{"formula": "the reaction MoCl5* → MoCl4* + Cl* on Mo(110) precovered with 10.7 O per nm²", "case": "1.12 nm² cell", "xc": "RPBE//rev-vdW-DF2", "remark": "the layer has a lower arrangement that the search missed; the layer rearranges into a higher form than its reference, and a lower one may exist; further bonds break past the saddle", "energy of the transition state relative to the gas-phase reactant [eV]": 0.31}